DFT results

We ran MACE-MPA-0 (machine-learned potential) on GaAlNP (Pmm2) and found that its modulus of rigidity (Hill average) is 44.62 GPa and its Young's modulus (Voigt–Reuss–Hill average) is 116.6 GPa. When CdCuO2 (P3m1) is calculated with DFT-LDA, the average volume per atom is 12.9 Å^3/atom. When Ti3CN2 (C2/m) is calculated with r2SCAN meta-GGA, the unit-cell edge length a is 9.534 Å, the b-axis length is 4.261 Å, the c lattice constant is 6.030 Å, the volumetric mass density is 5.251 g/cc, the mean NN distance is 2.116 Å and the β (conventional cell) is 108.5 deg. When ZrSi3C2Ge2 (P3m1) is calculated with rev-vdW-DF2, the DOS within ~0.4 eV of EF is 0.280 states/eV per atom. When ordered ZrCoSb0.75P0.25 (P-43m) is calculated with DFT (PBE) (remark: doubtful), the static relative permittivity is 28.7. When ordered Cd0.5Zn0.5S (P6_3mc) is calculated with GLLB-SC, the average electron effective mass is 0.18 m0. We ran MACE-MPA-0 (machine-learned potential) on NbTiN2 (P4/mmm) (+2% biaxial strain in the (100) plane) and found that its strain energy is 10.19 meV atom⁻¹ and its average in-plane stress (tensile positive) is 7.681 GPa. We ran DFT (PBEsol) on HfSnO4 (Cm) and found that its ΔHf is -2.62 eV per atom. When ordered In0.5Ga0.25Al0.25P (I-4) (-1% biaxial strain in the (100) plane) is calculated with PBE0@PBE, the calculated lowest direct bandgap is 2.871 eV. When γ-P3N5 (Imm2) (-2.4% biaxial strain in the (001) plane) is calculated with DFT-LDA, the average electron effective mass is 1.07 m0. When 2H-WTe2 (-0.75% biaxial strain in the (0001) plane) is calculated with rev-vdW-DF2, the unit-cell edge length a is 3.509 Å, the c lattice constant is 14.17 Å, the volumetric mass density is 9.654 g/cc, the mean NN distance is 2.732 Å, the shortest center-to-vertex distance in the Te coordination polyhedron is 2.732 Å and the maximum first-shell Te–neighbour separation r_max is 2.732 Å. Measurements on unstrained WTe2 (Pmn21) find a density of 9.4 g/cm³. We ran DFT (PBEsol) on Ti2NbTa2C5 (R3m) (-1.5% uniaxial strain along [0001]) and found that its calculated energy band gap is 0.00 eV.